DFT results

r2SCANh run on Sr16LuRh7Ta8O48 [I4/m] finished: formation energy = -2.86 eV per atom
a search for hops corrected in HSE06 (with a learned potential, which alone relaxed some or all structures) run on Ba3Hf2O7 [I4/mmm], ion: Cu, by: interstitial, directions: 1 (remark: here with no correction for the supercell's size) finished: migration barrier for interstitial Cu along the easiest path, by HSE06 = 0.444 eV
r2SCANh run on Y18Cu6TiSi5S42 [R3] finished: volume = 20.1 Å³ per atom
hybrid DFT (HSE06) run on Y2HfO5 [Cmcm] finished: volume = 15.4 Å³ per atom
r2SCAN+U+rVV10 run on CoMo3Sb4O4F36 [P1] finished: calculated band gap = 1.30 eV
r2SCAN+rVV10 run on Y3InN2(10-10) surface [P63/mmc] finished: work function = 2.97 eV
DFT (r2SCAN) run on Cu3TiO6 [C2/m] finished: magnetic moment = 0.00 μB per atom
DFT (r2SCAN) run on wurtz-stannite Li2CdSnS4(010) surface finished: ionization energy = 6.35 eV